Calculated properties

| formula | symmetry | system | method | remark | result |
|---|---|---|---|---|---|
| amorphous indium-zinc oxide (1:3 In:Zn) | - | Zn atom (bonded to 4 O; 3.59 Å from the defect) at interstitial H (charge +1; as a hydroxyl; nearest metals Zn at 2.5 Å, Zn at 2.5 Å, Zn at 2.6 Å, Zn at 2.6 Å and Zn at 2.6 Å) | DFT (r2SCAN) | such values missed their lab check; a learned potential made the glass; includes a lasting rearrangement of the glass | QCC C_Q for Zn-67 23.7 MHz; asymmetry parameter of the nuclear quadrupole interaction 0.04 |
| Ge3≡Ge• dangling bond near the Al$_2$O$_3$/Ge(001) interface | - | 0.7 Å into the Ge from interface 1, the upper (001) face of Ge against Al2O3, total charge +1, reaction: Ge-H + H on an anion → bare Ge + H2 | DFT (r2SCAN) | one path at one site in one model; an end point may not be fully relaxed; the reactants have a lower arrangement; only H's modes are counted; not checked against measurements | ZPE correction to the forward barrier (H) -0.132 eV; change in forward barrier height due to zero-point energy, deuterated -0.093 eV; zero-point contribution to the barrier of the back reaction with hydrogen 0.011 eV; ZPVE correction to the reverse reaction barrier with D 0.007 eV; ΔE$_{ZPE}$ (reaction, H) -0.142 eV; ZPE correction to the reaction energy (D) -0.101 eV |
| a-SiO$_2$ surface, OH coverage 4.1 nm⁻² | - | reaction O-H* + SiMe3Cl → O-SiMe3* + HCl (first ligand exchange), 1.45 nm² simulation cell | r2SCAN+rVV10 | one patch of a glass that a learned potential made; the reference surface relaxed to a lower form | difference in zero-point energy between the transition state and the adsorbed state 0.02 eV; difference in zero-point energy between the transition state and the separated reactants 0.04 eV; zero-point energy correction to the adsorption energy before reaction 0.02 eV; zero-point correction to ΔE$_{rxn}$, from the separated reactants to the separated products -0.12 eV |
| bare alpha-Al$_2$O$_3$ (0001) | - | Cl atom (in Cl3Ge; bonded to Ge, and to Al of the surface) of reacted GeCl4 (split into Cl3Ge (on Al and O) and Cl (on Al)), coverage 0.73 × 10¹⁴ cm⁻² | HSE06 ΔSCF on r2SCAN+rVV10 geometries | its lab check passed, but had no case like this; other products may be lower | chlorine 2p3/2 ionisation energy referred to the adsorbate-free surface's vacuum level after calibration against a single measured line 205.75 eV |
| NiSi$_2$ | Fm-3m, No. 225 | substitutional antimony on the silicon site | DFT-PBEsol | not checked against measurements | ΔE$_f$ at a hydrostatic volume change ΔV/V$_0$ = -1.5% 204 meV; ΔE$_f$ at a hydrostatic volume change ΔV/V$_0$ = +1.5% -197 meV; change in defect formation energy at -2% biaxial strain in the (001) plane 160 meV; change in defect formation energy at +2% biaxial strain in the (001) plane -134 meV; change in defect formation energy at -1% strain under uniaxial stress along [100] 23 meV; change in defect formation energy at +1% strain under uniaxial stress along [100] -22 meV |
| isolated slab with 6 metal-atom layers built from bulk P42/nmc HfO$_2$ in the (110) orientation | - | top and bottom surfaces each with 2 HCl added per 26 Å², Miller indices of the 3.6 × 3.6 × 5.2 Å cell | r2SCAN+rVV10 | the same calculation in HSE06 missed its lab check; it may have no barrier to the lower form; sensitive to the arrangement of H; only metastable; the k-mesh can miss a band edge | ionisation energy from the bulk band edge (mean of both faces) 8.91 eV |
| Ni adatom defect in free-standing monolayer phosphorene | - | - | dielectric-dependent range-separated hybrid r2SCAN | - | preferred charge state when the Fermi level lies at the middle of the band gap 0.00 e; most positive stable charge state 1 e; most negative stable charge state 0.00 e |
| gaseous MnMe(CO) | - | name: carbonyl(methyl)manganese | CCSD(T)//ωB97X-D3(BJ) | not checked against measurements; spin-contaminated; a structure keeps a stray imaginary mode | vertical ionization potential 6.82 eV; first adiabatic ionization energy 6.30 eV; vertical electron affinity 0.69 eV; adiabatic electron affinity 0.74 eV |
| amorphous indium-gallium oxide (3:1 In:Ga) | - | O atom (of a hydroxyl; neighbours In at 2.18 Å (which has 6 O), In at 2.21 Å (5 O), In at 2.24 Å (6 O); H at 0.988 Å; 0.99 Å from the defect) at interstitial H (charge +1; as a hydroxyl; nearest metals In at 2.5 Å, In at 2.6 Å, In at 2.8 Å, In at 2.9 Å and In at 2.9 Å) | DFT (r2SCAN) | not checked against measurements; a learned potential made the glass; without the cell's charged background, about 0.2 eV higher per unit of positive charge; with the core hole its sign may differ | initial-state chemical shift of the O 1s binding energy from its mean in the defect-free film 1.20 eV; O 1s binding energy shift without final-state effects, relative to the same atom in the absence of the defect 1.76 eV |
| a 4-atom Co cluster on graphene | - | lowest form found, unreacted with the surface | rev-vdW-DF2 | the same calculation in r2SCAN+rVV10 missed its lab check | binding energy per atom relative to isolated adatoms (positive = bound) 1.47 eV; detachment energy of one atom to an isolated adatom 2.16 eV; energy per metal atom referenced to the bulk phase of the metal 2.54 eV; binding energy per atom relative to free atoms (positive = bound) 2.63 eV; fragmentation energy, N → 2 + 2 atoms, both fragments adsorbed 2.35 eV |
| clean Ru(0001) surface | - | bis(ethylcyclopentadienyl)ruthenium adsorbed on a full inhibitor layer of N,N-dimethylaniline (bound by PhNMe2 → C8H10N* + ½ H2; 1.9 per nm²), less one molecule per cell,, 10 Pa gas pressure, 1.57 nm² cell | transition-state theory on r2SCAN+rVV10 | not checked against measurements; with estimated vibrations | lg θ$_{eq}$ for molecular adsorption at 250 °C, with no reactions considered -4.1 |
| short-circuited TiN(111)/ZrO$_2$(001)/TiN(111) capacitor with a polar Pca2_1 film and Ti-terminated electrodes | - | 6 cation planes thick, rock-salt TiN strained to fit the film, abrupt single-domain model, polarization counted from cubic fluorite, at the interface that the polarization points away from | r2SCAN+rVV10 | not checked against measurements | distance along the interface normal from the film's last cations to the 1st electrode layer 2.76 Å; vertical buckling in the electrode's terminating layer at the interface 0.17 Å; Bader charge per unit area of the electrode half nearer the interface 5.87 e/nm²; average Bader charge per O atom in the film's outermost O layer -1.41 e; maximum O–cation rumpling at the film's termination (positive for O outward) 1.63 Å |